Simulation summary

a regular O atom near the interface of amorphous Al2O3 on bixbyite In2O3(001), 5.2 Å into the amorphous Al2O3 from interface 1, total charge +1, reaction: among the atoms of O-H, a step that breaks Al-O, Al-O and O-H and forms In-O, Al-O, Al-O, Al-O and O-H by HSE06 + transition-state theory with a kT/h prefactor (remark: one path at one site in one model; a more direct path may be much lower; not checked against measurements) → log10 of the ZPE-corrected forward rate constant in s⁻¹ at 125 °C 4.8, log10 of the ZPE-corrected forward rate constant in s⁻¹ at 400 °C 8.3, log10 k_−1 (k_−1 in s⁻¹, reverse step, ZPE-corrected) at 125 °C -2.8, log10 k_−1 (k_−1 in s⁻¹, reverse step, ZPE-corrected) at 400 °C 3.8
a-HfO2 slab with 6.7 surface OH per nm², reaction Ta(NMe2)5 → Ta(NMe2)4* + NMe2* (with one of the surface's OH pulled off it and onto the Ta, so that the unit has no bond to the surface; Ta(NMe2)5 = pentakis(dimethylamido)tantalum), A = 1.19 nm² per cell by r2SCAN+rVV10 (remark: this method missed its lab check on barriers; one patch of a glass that a learned potential made) → energy of the transition state with respect to the separated reactants -0.32 eV